Computed values

formula  symmetry  method  result
hexagonal intermetallic HfBe5 (10-11) surface  P6/mmm, no. 191  r²SCAN  surface energy 2.84 J m⁻²
orthorhombic nickel telluride Ni2Te  Cmcm, no. 63  r2SCAN+rVV10  enthalpy of formation -0.07 eV atom⁻¹
orthorhombic lutetium zirconium nitride LuZr2N3  Immm, no. 71  r²SCAN  V/N 12.4 Å³ per atom
Rh16Pt7Ge  Cm  r²SCAN  V/N 14.2 Å³ per atom